Computed values

With HSE06 at r2SCAN's lattice, we obtain for a defect pair of a substitutional C impurity at the O site and a substitutional N impurity at the O site (CO–NO) in monoclinic Ga₂O₃ (charge -1, at a 3-fold site of O, C1 but nearly Cs symmetry, local vibrational mode: the 2nd highest of 2, shared by the defect's C and N) (remark: its lab check passed, but had no case like this; may lie within the host's longitudinal optical band) an ω_harm of 875 cm⁻¹.
With HSEsol, we obtain for a substitutional Zn impurity at the Si site (ZnSi) in sinoite (Si₂N₂O) (in its lowest form at each charge) (remark: the supercell may bias an open shell's anisotropy; not checked against measurements) a lowest principal value of the force dipole tensor at defect charge q = -1, Fermi level at the top of the valence band (positive when it dilates the crystal) of 5.0 eV, an intermediate principal double-force moment of the defect (elastic dipole, positive = expansive), charge -1, Fermi level at the top of the valence band of 12.1 eV and a P_1 in the -1 charge state for E_F = E_v (elastic dipole principal values ordered P_1 ≥ P_2 ≥ P_3, positive for dilatation of the crystal) of 13.7 eV.
With r2SCAN+rVV10, we obtain for P21/c Hf₀.₅Zr₀.₅O₂ with 6.25% of the cations replaced by Al, charge-balanced by O vacancies at 1.56% site concentration (clamped to the polar phase's (111) plane at +1% biaxial strain, in its own lowest orientation, one quasi-random Hf15Zr15Al2O63 cell) (remark: not checked against measurements; the monoclinic phase is strongly distorted) a pseudocubic lattice parameter, shortest axis of 5.050 Å, a median of the three pseudocubic lattice parameters of 5.172 Å and a largest pseudocubic lattice parameter of 5.362 Å.
Calculations on interstitial F next to interstitial F in monoclinic HfO2 [P21/c] (charge -2, atom: F with 3 Hf at 2.14 to 2.47 Å and 6 O at 2.25 to 2.60 Å, part of the defect) with r2SCAN ΔSCF (remark: such values missed their lab check, which had only other elements) yield a F 1s core-level binding energy shift relative to substitutional F on the O site in charge state +1 of -2.27 eV, an initial-state contribution to the F 1s core-level shift relative to substitutional F on the O site in charge state +1 of -2.10 eV and a final-state screening term in ΔE_B(F 1s) relative to F_O(q = +1) of -0.17 eV.
With rev-vdW-DF2, we obtain for the surface reaction BH₃* + Cl* ⟶ BH₂* + HCl* on the Cu(111) slab (remark: not checked against measurements) a reaction energy with each species adsorbed separately of 1.58 eV.
Calculations on an Os interstitial (Osᵢ) in OsAl [Pm-3m, cubic] with r2SCAN + transition-state theory with r2SCAN vibrations (remark: this method missed its lab check on diffusion in compounds; uses lower magnetic states in which it wasn't relaxed) yield a log10 of the defect diffusion coefficient in cm²/s at 300 °C of -5.1.
Calculations on wurtzite-structure AlN alloyed with B at 8.33% cation-site occupancy, B atoms filling entire columns along c (stress-free, Al44B4N48 cell) with r2SCAN+rVV10 yield a calculated density of 3.309 g/cm³, an effective polar phonon wavenumber perpendicular to c of 678 cm⁻¹ and an effective polar phonon frequency (∥ c) of 630 cm⁻¹.
With ωB97M-V//ωB97X-D3(BJ), we obtain for gas-phase cleavage of HfCl₄(AsH₃)⁺ into HfCl₄ and AsH₃ with charge retention on AsH₃ (remark: not checked against measurements) an E_diss at 0 K of 0.43 eV.
With BEEF-vdW on rev-vdW-DF2 geometries, we obtain for an ordered monolayer of the thiol C12H26S (R-SH → RS* + ½ H2, R = dodecyl) on (111) face of bare iridium (3.93 molecules per nm², 1 per cell) (remark: not checked against measurements; a thicker slab probably binds a little more strongly) an average reaction energy per adsorbate (uncoated surface and gas as reference, negative = favourable) of -2.11 eV.
Calculations on a N interstitial (Nᵢ) in wurtzite GaN (net spin 2 μB at charge +1 and 1 μB at charge 0) with r2SCAN meta-GGA yield a ΔQ (+1/0) of 2.57 amu^½ Å and a ΔR_max between charge states +1 and 0 of 0.34 Å.
Calculations on the gas-phase reaction PtO2 → Pt + O2 with r2SCAN+rVV10//PBE0-D3(BJ) (remark: the same calculation in ωB97M-V missed its lab check on main-group barriers) yield a ΔH‡_298 (single step) of 389.1 kJ/mol.
Calculations on Zr on C's site in C [Fd-3m] (neutral) with PBEsol (partly with r2SCAN force constants) + T-matrix and Boltzmann transport (remark: the same calculation in r2SCAN missed its lab check; from a small supercell, whose images affect the defect strongly) yield a k_L (300 K, defect conc. 1e17 cm⁻³) of 2280 W m⁻¹ K⁻¹, a κ_L at 300 K with 1 × 10¹⁸ defects/cm³ of 2080 W m⁻¹ K⁻¹, a phonon contribution to the thermal conductivity at 300 K with 1 × 10¹⁹ defects per cm³ of 1330 W m⁻¹ K⁻¹ and a lattice contribution to the thermal conductivity at 300 K with 1 × 10²⁰ defects per cm³ of 428 W m⁻¹ K⁻¹.
With harmonic transition-state theory on r2SCAN+rVV10//rev-vdW-DF2, we obtain for the surface reaction BH₂I_ads → BH₂_ads + I_ads on single-crystal Mo(111) (remark: the same calculation in rev-vdW-DF2 missed its lab check on barriers; no saddle was found on the path; a reactant or product has no intact minimum) a log10 of the reverse reaction rate per site in s⁻¹ at unit coverages and 300 °C of -23.1.
With binary-encounter-Bethe (BEB) theory on Hartree-Fock orbitals with an ωB97M-V threshold, we obtain for gaseous Mo(CO)(N2) (name: carbonyl(dinitrogen)molybdenum) (remark: not checked against measurements; Hartree-Fock's electronic state may differ from DFT's; a ground state's spin is unsure) an electron-impact ionization rate constant (Maxwellian EEDF, T_e = 2 eV) of 1e-15 m³/s, an electron-impact ionization rate constant (Maxwellian EEDF, T_e = 3 eV) of 4.9e-15 m³/s, an electron-impact ionization rate constant (Maxwellian EEDF, T_e = 5 eV) of 2.1e-14 m³/s and an electron-impact ionization rate constant (Maxwellian EEDF, T_e = 10 eV) of 8.7e-14 m³/s.
With r2SCAN meta-GGA, we obtain for a Si interstitial (Siᵢ) in 4H-SiC [P6₃mc, hexagonal] (net spin 0 μB at charge +4 and 1 μB at charge +3, in a metastable form at charge +4) (remark: one charge is never the lowest (negative U); one charge would lose its carrier to a band) a ΔQ (+4/+3) of 0.98 amu^½ Å and a ΔR_max between charge states +4 and +3 of 0.10 Å.
With r2SCAN meta-GGA, we obtain for an In atom (bonded to 6 O at 2.06 to 2.30 Å) in a-InGaZnO₄ cooled at a rate of 3 × 10¹² K/s (defect-free, quenched sample 5) (remark: such values missed their lab check, which had only other elements; a learned potential made the glass) a ¹¹⁵In quadrupolar coupling constant C_Q of -169 MHz and an EFG asymmetry parameter η of 0.77.
With binary-encounter-Bethe (BEB) theory on Hartree-Fock orbitals with an ωB97M-V threshold, we obtain for gaseous CF2=CH (name: 2,2-difluorovinyl radical) (remark: not checked against measurements) a total ionisation cross section σ_ion for 100 eV electrons of 5.31 Å², a total ionisation cross section σ_ion for 200 eV electrons of 4.73 Å², a total ionisation cross section σ_ion for 500 eV electrons of 3.05 Å² and a total ionisation cross section σ_ion for 1000 eV electrons of 1.92 Å².
With RPBE on r2SCAN geometries, we obtain for interstitial Si in amorphous Cu₅₀Ta₅₀ (relaxed from the largest voids, mean over sites) (remark: not checked against measurements; a learned potential made the glass; other atoms move most in some hops) a saddle-point solution energy of the lowest-barrier hop vs. bulk Si of 0.17 eV.
Calculations on COOH* dissociation to CO* and OH* on the silicon-terminated hexagonal MoSi₂(10-11) surface with rev-vdW-DF2 (remark: this method missed its lab check; the surface itself rearranges) yield an E_a from the adsorbed reactant of 0.90 eV.
Calculations on iPrOH adsorbed on Si(100)-(2×1), with one OH and one H on each dimer, and every OH on the same side of the row (coverage 0.85 per nm², intact) with r2SCAN+rVV10 yield a min. d(H···O), H-bond with surface O-H as the donor of 1.64 Å, a largest change in O–H bond distance upon adsorption of 0.015 Å and a largest change in C–O bond distance upon adsorption of 0.010 Å.
Calculations on a random distribution of Cu on the Al sublattice of CuAl₂ [I4/mcm, tetragonal] (11.9 per 100 lattice sites, or 18% of the Al sites) with DFT (PBEsol) (remark: the lattice partly rebuilt itself on relaxing; a cell changed shape, which a film might not allow) yield a theoretical density of 5.19 g/cm³ and a volumetric strain with respect to the ideal crystal with an equal number of sites (error bar of at least 0.5 percentage points) of -3.9 %.
With DFT (PBEsol), we obtain for randomly placed Mo atoms on Si sites in Mo3Si [Pm-3n] (3.1 per 100 lattice sites, or 12% of the Si sites) a root-mean-square displacement of atoms from their ideal lattice positions of 0.02 Å and a largest principal strain against the perfect crystal at equal volume (in any cell, uncertain by up to 2 points) of 0.1 %.
Calculations on the gas-phase dissociative electron attachment e⁻ + SiH2F(NsBu2) → SiH2F + NsBu2⁻ with PBE0-D3(BJ)//ωB97X-D3(BJ) (remark: not checked against measurements) yield a thermochemical threshold E_th(0 K) of 3.24 eV.
Calculations on HfReSi [P-62m, hexagonal] (r2SCAN structure) with PBEsol + Boltzmann transport with a constant mean free path (remark: the same calculation in r2SCAN missed its lab check; so anisotropic that a polycrystal's value can lie far from the mean) yield an apparent carrier density 1/(e·abs(⟨R_H⟩)) at 295 K of 0.330 ×10²² cm⁻³ and a Hall mobility at 295 K normalized to a 1 nm mean free path of 5.18 cm²/(V s).